Mg_Hf-C_O in monoclinic HfO2 in P21/c, #14 (charge +1, spin 1/2, on the O site with 3 Hf at a mean 2.08 Å, about C1 symmetry, nucleus: O with 3 Hf at 2.08 to 2.23 Å and 1 Mg at 2.10 Å, 3.12 Å from the atom with the most spin) was studied in PBEsol on HSE06 geometries, where its isotropic hyperfine interaction with the oxygen-17 nucleus equals -13.9 MHz, its ¹⁷O anisotropic hfi parameter (A∥ − a)/2 equals -3.42 MHz, its ¹⁷O quadrupole coupling constant equals 1.35 MHz and its atomic spin population (Voronoi partitioning) equals 0.027 electrons.
Zn_Al-C_O in corundum (Al2O3) (charge 0, spin 1/2, about C1 symmetry, nucleus: O with 3 Al at 1.82 to 2.03 Å and 1 Zn at 2.11 Å, 2.55 Å from the atom with the most spin) was studied in r2SCAN on HSE06 geometries (remark: this charge is never the stable one; in a test radical the isotropic part was over 25% off the all-electron value), where its isotropic hyperfine interaction with the oxygen-17 nucleus equals -38.5 MHz and its ¹⁷O anisotropic hfi parameter (A∥ − a)/2 equals -11.8 MHz.
Within HSE06, N_O-C_O in monoclinic ZrO2 in P21/c, #14 (charge +2, spin 1/2, on the O site with 3 Zr at a mean 2.09 Å and the O site with 3 Zr at a mean 2.09 Å, about C1 symmetry, nucleus: O with 4 Zr at 2.09 to 2.32 Å, 4.09 Å from the atom with the most spin) is found to have an isotropic hyperfine interaction with the oxygen-17 nucleus of -7.97 MHz, a ¹⁷O anisotropic hfi parameter (A∥ − a)/2 of -2.66 MHz, a ¹⁷O quadrupole coupling constant of 0.74 MHz, an EFG asymmetry (Vxx − Vyy)/Vzz of 0.52, an atomic spin population (Voronoi partitioning) of 0.019 electrons and a PAW-sphere s spin population of the atom of 0.001 electrons.